We ran r2SCAN+rVV10 on monoclinic Hf0.5Zr0.5O2 (P21/c) with uncompensated O vacancies on 1.56% of O sites (in-plane cell vectors of the polar phase's (111) plane scaled by -2% biaxial strain, own orientation of lowest energy, one special quasi-random Hf16Zr16O63 cell) (remark: the monoclinic phase is strongly distorted) and found that its effective coordination number of Hf is 6.4, its mean bond length of Hf is 2.113 Å, its effective coordination number of Zr is 6.1, its mean bond length of Zr is 2.120 Å, its effective coordination number of O is 3.3 and its mean bond length of O is 2.120 Å.

When polar orthorhombic (Pca21) ZrO2 with Y on 3.12% of the cation sites, Ga on 3.12% of the cation sites and compensating vacancies on 1.56% of the O sites (stress-free, one quasi-random Zr30YGaO63 cell, lowest unconstrained path found for polarization reversal in 32 formula units) is calculated with HSE06 on r2SCAN+rVV10 geometries (remark: not checked against measurements; its saddle is one of uniform reversal), the switching barrier is 23.0 meV per formula unit.

We ran transition-state theory on optB88-vdW//r2SCAN+rVV10 on PH3 adsorbed on amorphous SiO2 dried to 1.4 free OH per nm², with strained Si atoms exposed (lateral cell area: 1.45 nm²) (remark: not checked against measurements; one patch of a glass that a learned potential made; the slab has a lower form) and found that its Arrhenius activation energy of molecular desorption (250 °C) is 0.54 eV, its log10 of the rate constant of molecular desorption in s⁻¹ (150 °C) is 9.1, its log10 of the rate constant of molecular desorption in s⁻¹ (250 °C) is 10.3, its log10 of the rate constant of molecular desorption in s⁻¹ (350 °C) is 11.2 and its log10 of the rate constant of molecular desorption in s⁻¹ (450 °C) is 11.7.

We ran ωB97M-V//ωB97X-D3(BJ) on the gas-phase dissociation AlH(OEt)⁻ → AlH + OEt⁻ (remark: not checked against measurements) and found that its dissociation energy at 0 K is 2.90 eV.

When F⁻ formation from gaseous XeF4 by electron-induced ion-pair dissociation, leaving XeF3⁺ is calculated with r2SCAN-D4//ωB97X-D3(BJ) (remark: not checked against measurements), the thermochemical threshold energy at 0 K is 9.98 eV.

We ran ωB97M-V//ωB97X-D3(BJ) on the gas-phase dissociation InMe(PH3)⁺ → InMe⁺ + PH3 (remark: not checked against measurements) and found that its dissociation energy at 0 K is 0.68 eV.

We ran HSE06 on Ru_Al in YAl3N4 (Cm, monoclinic) (ordered compound, not a random alloy, Wyckoff site 2a, 4 × N at d_avg = 1.95 Å) and found that its emission width at 300 K (hole capture at charge 0) is 0.56 eV.

We ran r2SCAN+rVV10 on a freestanding ZrO2 membrane with (111) faces and 5 cation layers, derived from the centrosymmetric Pbcn polymorph (indices for (a, b, c) = (5.0, 5.6, 5.2) Å, substitutional NH on O sites, 2 per 48 Å² on each side) (remark: not checked against measurements; the Pbcn crystal isn't quite a minimum; it may have no barrier to the lower form; only metastable) and found that its surface energy (mean of both faces, relative to the crystal and free NH3 and H2O at 0 K) is 2.36 J/m², its energy relative to the bulk monoclinic (P21/c) phase and free NH3 and H2O at 0 K is 853.3 meV per cation, its energy change from the bare film (per O replaced by NH, taking up NH3 and giving off H2O, negative if favorable) is 1.246 eV and its energy above the lowest structure found for this film is 136 meV per cation.

When an O atom (bonded to 2 Si at 1.62 to 1.82 Å and 1 La at 2.48 Å; 0.4 Å into the amorphous SiO2 from the SiO2/HfO2 interface nearest the channel's lower face) in a stack of lanthanum-doped HfO2/SiO2 on (001) silicon is calculated with PBEsol ΔSCF on HSE06 geometries (remark: atoms' shifts narrowly missed their lab check; one small model of the interface), the core-level O 1s binding-energy shift (relative to the mean line inside the amorphous SiO2 on the channel's upper face) is -0.62 eV, the initial-state part of the O 1s shift (relative to the mean line inside the amorphous SiO2 on the channel's upper face) is -0.24 eV and the final-state (screening) part of the O 1s shift (relative to the mean line inside the amorphous SiO2 on the channel's upper face) is -0.38 eV.

We ran LDA on r2SCAN geometries on slip by 1/2[1-10] on (111) in MgO (Fm-3m) (remark: not checked against measurements) and found that its unstable stacking fault energy (relaxed only along the normal) is 2533 mJ/m².

We ran transition-state theory with Eckart tunneling on PBE0-D3(BJ)//ωB97X-D3(BJ) on the gas-phase silylation Si(CH3)3(N(CH3)2) + SiH4 → CH3N(CH3)Si(CH3)2SiH3 + CH4 (remark: not checked against measurements) and found that its log10 of the rate constant in cm³ molecule⁻¹ s⁻¹ (100 °C, high-pressure limit) is -52.8, its log10 of the rate constant in cm³ molecule⁻¹ s⁻¹ (200 °C, high-pressure limit) is -44.6, its log10 of the rate constant in cm³ molecule⁻¹ s⁻¹ (300 °C, high-pressure limit) is -39.1 and its log10 of the rate constant in cm³ molecule⁻¹ s⁻¹ (400 °C, high-pressure limit) is -35.3.

We ran r2SCAN+rVV10 on O-adsorbed Ru(0001) (θ = 11.9 O/nm², initially adsorbate-free surface) (lateral cell area of 0.76 nm²) and found that its mean Bader charge before the modification (surface Ru bonded to 2 O of the added atoms) is -0.06 e, its mean Bader charge after the modification (surface Ru bonded to 2 O of the added atoms) is 0.52 e, its mean length of the intact back bonds to Ru before the modification (surface Ru bonded to 2 O of the added atoms) is 2.656 Å and its mean length of the intact back bonds to Ru after the modification (surface Ru bonded to 2 O of the added atoms) is 2.680 Å.